Simulation summary

formula; space group; case; theory; remark; energy of dissociatively adsorbed H2 with adjacent fragments, using the r²SCAN functional [eV]
yttrium bismuth oxide (Y2BiO2); No. 139; (001) surface plane; r2SCAN meta-GGA; on (001), next to Bi and Y; -0.01